DFT results

1. RuRh₄Ni₅ (P3m1): GGA-PBEsol calculated band gap E_g 0.0 eV
2. NbMoN₂ (R3̄m), at 12 GPa: GGA-PBEsol calculated band gap E_g 0.0 eV